DFT results

When an O atom (bonded to 4 In and 1 Zn at 2.09 to 2.37 Å) in amorphous InGaZnO4 generated with a cooling rate of 3 K/ps (defect-free, quenched sample 7) is calculated with r²SCAN with semicore states (remark: such values missed their lab check; a learned potential made the glass; the sign means little, as η is near 1), the quadrupole coupling C_Q of ¹⁷O is 0.76 MHz.

When bis(ethylcyclopentadienyl)ruthenium adsorbed on a full inhibitor layer of ethanethiol (bound by EtSH → C2H5S* + ½ H2; 6.3 per nm²) on bare Ru(0001) (1.57 nm² cell) is calculated with rev-vdW-DF2//r²SCAN+rVV10 (remark: not checked against measurements), the molecular adsorption energy (negative if bound) is -0.58 eV.

When a C atom (in C3H6O; bonded to 3 H and C; C-C 1.51 Å) of reacted acetone (inserted into a surface Si-O bond) on amorphous SiO2 bearing 4.1 fluorine atoms per square nanometer (coverage 0.69 per nm²) is calculated with PBEsol ΔSCF on r²SCAN+rVV10 geometries (remark: its lab check passed, but had no case like this; one small patch, and a learned potential made the glass; the surface is metastable, as it has a lower form; other products may be lower), the core-level C 1s binding energy (from the vacuum level of the adsorbate-free surface, calibrated to one measured line) is 290.43 eV.

When a C atom (in C2H5S; bonded to 2 H, C and S) of the adsorbed product of the step EtSH → SEt* + H* (EtSH dissociates at a bond to H) on bare Mo(110) slab (coverage 0.89 per nm²) is calculated with PBEsol ΔSCF on r²SCAN+rVV10 geometries (remark: its lab check passed, but had no case like this; the product may have lower forms), the core-level C 1s binding energy (from the Fermi level, calibrated to one measured line) is 284.97 eV.

When an isolated system of two neutral silver atoms (lowest electronic state found, spin-unrestricted) is calculated with scalar-relativistic r²SCAN, the expectation value of S² (0.8 Å apart) is 0.00, the expectation value of S² (0.9 Å apart) is 0.00, the expectation value of S² (1 Å apart) is 6.01, the expectation value of S² (1.1 Å apart) is 2.02, the expectation value of S² (1.2 Å apart) is 2.01 and the expectation value of S² (1.3 Å apart) is 0.00.

We ran HSE06 on r²SCAN+rVV10 geometries on a rutile TiO2 supercell (16 formula units) containing 1 oxygen vacancy and 2 Al substituting for Ti (lowest arrangement found, (001) film at +2% biaxial strain, space group Cm) (remark: not checked against measurements; the rutile cell can't hold a distortion that may lower it) and found that its calculated band gap is 3.5 eV.

When a 6-atom Mo cluster on bare monoclinic HfO2(-111) (lowest form found, unreacted with the surface) is calculated with rev-vdW-DF2 (remark: the same calculation in r2SCAN+rVV10 missed its lab check; rests on an intact structure that is metastable against reacting with the surface), the binding energy per atom against isolated adatoms (positive if bound) is 3.16 eV and the energy to detach one atom as an isolated adatom is 4.16 eV.

When SiH2Cl2 at the OH-terminated 4H-SiC(0001) surface, one OH per topmost Si (coverage 1.02 per nm², intact) is calculated with RPBE-D3//r²SCAN+rVV10 (remark: not checked against measurements; an idealized termination), the adsorption energy (negative if bound) is -0.30 eV.